First-principles data

- ZnO(0001) with a ScNi5 overlayer: r²SCAN interfacial energy γ -0.77 J/m^2
- Si(110) with a ZrAg overlayer: r²SCAN interfacial energy γ -0.23 J/m^2
- BeTe(001) with an Y3Au2 overlayer: r²SCAN interfacial energy γ -0.96 J/m^2
- CdS(0001) with a Ti3AlC2 overlayer: r²SCAN interfacial energy γ -2.33 J/m^2
- Si(110) with a MoSi2 overlayer, with interfacial Al: r²SCAN interfacial energy γ 1.62 J/m^2
- CdZnTe2(001) with an YNi overlayer: r²SCAN interfacial energy γ -0.56 J/m^2
- Si(111) with a Pd2As overlayer: r²SCAN interfacial energy γ -0.46 J/m^2
- InGaP2(001) with a RhGe overlayer: r²SCAN interfacial energy γ 0.72 J/m^2